When a surface O atom (bonded to 4 La; 0.8 Å below the adsorbate-free surface's top heavy atom) beside reacted XeF2 (split into Xe (on La) and 2 × F (on La)) on bare hexagonal La2O3(0001) (coverage 0.83 per nm²) is calculated with r²SCAN+rVV10 (remark: other products may be lower), the minimum O–La bond length is 2.27 Å and the longest O–La bond length is 2.65 Å.